Calculations on the TS2 structure for aqueous-phase In–O scission of InF2(H2O)-OIn(OH)2(H2O) (a molecular model of In2O3) by the HF2⁻ anion (3 further explicit waters, etchant at 1 mol/L, a path on which the metal first binds the new group; at this point: In-F forms) with ωB97M-V/SMD//B3LYP-D4 yield a In-F Wiberg bond order (forming bond) of 0.09.